Benchmark for Zr3Pb (Pm-3n)

Band gap
- calculated, DFT (r2SCAN): 0.00 eV
- calculated, DFT (PBE): 0.00 eV
- experiment: 0 eV (A15, a metal, no gap)